Calculated properties

Q: What does r2SCAN+rVV10 give for P21/m Pt6Si5(001) on I41/a SrAu2O4(100) (remark: this method failed a lab check: work of separation)?
A: The work of separation is 4.71 J/m².

Q: What does r2SCAN+rVV10 give for monoclinic As$_2$Te$_3$ (100) on top of rhombohedral AlF$_3$ (0001)?
A: The work of separation is 0.20 J/m², the shortest distance across is 2.78 Å and the interface dipole is -1.76 eV.

Task: estimate the r2SCAN+rVV10 result for the MgGa$_2$O$_4$ (001)/Rh (111) interface (remark: this method failed a lab check: a work of adhesion's change between two substrates).
Answer: work of separation 1.11 J/m², work of adhesion (at most twice the metal's surface energy) 1.11 J/m² and contact angle 126 degrees

Q: What does r2SCAN+rVV10 give for trigonal HfS$_2$ (0001) on top of tetragonal InPS$_4$ (100)?
A: The work of separation is 0.15 J/m², the shortest distance across is 3.33 Å and the interface dipole is 0.09 eV.

Task: estimate the r2SCAN+rVV10 result for P63/mmc Mg3BN3(10-10) on P42/nmc HfO2(100).
Answer: work of separation 2.02 J/m², shortest distance across 1.98 Å and interface dipole -0.55 eV

Task: estimate the r2SCAN+rVV10 result for orthorhombic Ni$_2$Si (100) on top of M-GdNbO$_4$ (010) (remark: this method failed a lab check: work of separation).
Answer: work of separation 1.35 J/m²

Q: What does r2SCAN+rVV10 give for orthorhombic Ti$_9$Se$_2$ (100) on top of tetragonal Ba$_2$ZnN$_2$ (110) (remark: this method failed a lab check: work of separation)?
A: The work of separation is 2.56 J/m².

Task: estimate the r2SCAN+rVV10 result for cubic CdF$_2$ (110) on top of tetragonal CuBSe$_2$ (101).
Answer: work of separation 0.64 J/m², shortest distance across 2.02 Å and interface dipole -0.54 eV

Q: What does r2SCAN+rVV10 give for trigonal SrZn$_2$P$_2$ (10-11) on top of tetragonal AlInP$_2$ (001) [zincblende (100)]?
A: The work of separation is 0.92 J/m², the shortest distance across is 2.47 Å and the interface dipole is -0.64 eV.

Q: What does r2SCAN+rVV10 give for In(101) on TiO2(101) (rutile structure) (remark: this method failed a lab check: a work of adhesion's change between two substrates)?
A: The work of separation is 0.63 J/m², the work of adhesion (at most twice the metal's surface energy) is 0.63 J/m² and the contact angle is 77 degrees.

Task: estimate the r2SCAN+rVV10 result for cubic VH$_2$ (111) on top of tetragonal TiAl$_3$ (001).
Answer: work of separation 2.98 J/m², shortest distance across 1.84 Å and contact potential 0.17 eV

Task: estimate the r2SCAN+rVV10 result for orthorhombic Sr$_2$Si (001) on top of trigonal La$_2$O$_2$S (01-11).
Answer: work of separation 0.64 J/m², shortest distance across 2.39 Å and interface dipole -0.13 eV

Task: estimate the r2SCAN+rVV10 result for SiC (100) [F-43m] on top of cubic RuSe$_2$ (100).
Answer: work of separation 3.24 J/m², shortest distance across 1.93 Å and interface dipole 1.59 eV

Q: What does r2SCAN+rVV10 give for the Ta$_2$B (101)/Ti (0001) interface?
A: The work of separation is 4.77 J/m², the work of adhesion (at most twice the metal's surface energy) is 4.77 J/m², the contact angle is 11 degrees and the spacing is 1.78 Å.

Q: What does r2SCAN+rVV10 give for body-centered cubic Ta (100) on top of orthorhombic Ba$_2$ZnBi$_2$ (010) (remark: this method failed a lab check: work of separation)?
A: The work of separation is 1.30 J/m².

Task: estimate the r2SCAN+rVV10 result for cubic RbF (100) on top of monoclinic Al$_2$O$_3$ (100).
Answer: work of separation 0.64 J/m², shortest distance across 1.88 Å and interface dipole -2.82 eV

Q: What does r2SCAN+rVV10 give for orthorhombic Zn$_2$SnO$_4$ (001) [spinel (100)] on top of tetragonal ZnGa$_2$Te$_4$ (100)?
A: The work of separation is 0.32 J/m², the shortest distance across is 2.70 Å and the interface dipole is 0.39 eV.

Task: estimate the r2SCAN+rVV10 result for tetragonal Ba$_4$Sb$_2$O (001) on top of monoclinic Ba$_2$ZnO$_3$ (001).
Answer: work of separation 0.92 J/m², shortest distance across 2.43 Å and interface dipole 1.26 eV

Task: estimate the r2SCAN+rVV10 result for A15 W (110) on top of eulytine-type Bi$_4$Ge$_3$O$_{12}$ (110) (remark: this method failed a lab check: work of separation).
Answer: work of separation 3.06 J/m²

Q: What does r2SCAN+rVV10 give for orthorhombic PtSi (100) on top of M-fergusonite PrNbO$_4$ (010) (remark: this method failed a lab check: work of separation)?
A: The work of separation is 1.06 J/m².

Task: estimate the r2SCAN+rVV10 result for hexagonal Y$_5$Ge$_3$ (10-10) on top of monoclinic CuAl (11-2).
Answer: work of separation 2.80 J/m², shortest distance across 2.49 Å and contact potential -1.37 eV

Task: estimate the r2SCAN+rVV10 result for cubic TbHg (110) on top of orthorhombic SrCaSi (001) (remark: this method failed a lab check: work of separation).
Answer: work of separation 1.27 J/m²

Task: estimate the r2SCAN+rVV10 result for rhombohedral RbTbSe$_2$ (0001) on top of trigonal Se (10-10).
Answer: work of separation 0.24 J/m², shortest distance across 3.52 Å and interface dipole -1.81 eV

Task: estimate the r2SCAN+rVV10 result for body-centered cubic Li (111) on top of hexagonal MoP (10-11).
Answer: work of separation 2.65 J/m², shortest distance across 2.36 Å and contact potential -1.48 eV